1. C-type yttrium oxide, complex formed by a N atom occupying an O lattice site and a Ge atom occupying an Y lattice site (N_O–Ge_Y), charge +3, spin 1/2, on the Y site with 6 O at a mean 2.28 Å, about C1 symmetry: r2SCAN on HSE06 geometries total germanium spin population -0.01 electrons, total nitrogen spin population 0.71 electrons, total oxygen spin population 0.28 electrons, total yttrium spin population 0.01 electrons
2. monoclinic zirconia [#14], complex formed by a Ge atom occupying a Zr lattice site and a Ge atom occupying a Zr lattice site (Ge_Zr–Ge_Zr), charge +1, spin 1/2, about Ci symmetry: DD-PBE0 on HSE06 geometries total germanium spin population -0.02 electrons, total oxygen spin population 1.02 electrons, total zirconium spin population -0.01 electrons
3. zinc-blende Si0.5Ge0.5 [#216], Hg atom occupying a Si lattice site (Hg_Si), an ordered alloy, charge 0, spin 1, about C3v symmetry: PBEsol on HSE06 geometries (remark: the ground state is unsure) total germanium spin population 1.12 electrons, total mercury spin population 0.17 electrons, total silicon spin population 0.70 electrons
4. alpha-quartz silica [#154], complex formed by a S atom occupying an O lattice site and a Ge atom occupying a Si lattice site (S_O–Ge_Si), charge -1, spin 1/2, about C1 symmetry: PBEsol on HSE06 geometries (remark: a lower, rearranged state exists) total germanium spin population 0.37 electrons, total oxygen spin population 0.30 electrons, total sulfur spin population 0.30 electrons, total silicon spin population 0.03 electrons
5. hexagonal lanthanum oxide [#164], Ge atom occupying a La lattice site (Ge_La), charge -2, spin 1/2, about C1 symmetry: DD-PBE0 on HSE06 geometries (remark: this charge is never the stable one) total germanium spin population 0.49 electrons, total lanthanum spin population 0.16 electrons, total oxygen spin population 0.35 electrons
6. rutile germanium dioxide, Os atom occupying a Ge lattice site (Os_Ge), charge +1, spin 3/2, about D2h symmetry: r2SCAN on HSE06 geometries (remark: the ground state is unsure) total germanium spin population 0.06 electrons, total oxygen spin population 0.98 electrons, total osmium spin population 1.96 electrons